DFT results

Calculations on Ga6In2S3Se5 [P3m1] (+1.6% strain along [11-20], no Poisson relaxation) with SevenNet-0+D3(BJ) (machine-learned potential) yield an E(ε) − E(0) of 1.525 meV atom⁻¹ and a uniaxial stress (tension positive) of 1.206 GPa.
With DFT-PBE, we obtain for AuPb4Pd [I422] a density of states within about 0.2 eV of the Fermi energy of 0.460 states/eV per atom.
With DFT-r2SCAN, we obtain for Si11Sn [C2] an average nearest-neighbor distance at the 4-coordinate Sn site of 2.550 Å.
With PBEsol+D3, we obtain for BiLiSe3 [R-3c] a density of states within about 0.2 eV of the Fermi energy of 0.608 states/eV per atom.
Calculations on FMgNZn [P-6m2] with PET-MAD-S 1.6+D3(BJ) (machine-learned potential) yield a V/N of 11.7 Å3/atom.
With DFT-PBE, we obtain for pyrite-type AlHO2 a hole eff. mass (directional harmonic avg.) of 1.097 m₀.
Calculations on ZnSnO3 [R32] (-3.6% biaxial strain in the (0001) plane) with rigid-ion Morse (force field) yield a V/N of 10.6 Å3/atom.
Calculations on CdS5SeZn5 [P3m1] (ε_biax = +2% in the (11-20) plane, all other strains zero) with PBE+D3 yield an E(ε) − E(0) of 9.136 meV atom⁻¹ and an average of the two in-plane principal stresses (tension taken as positive) of 3.345 GPa.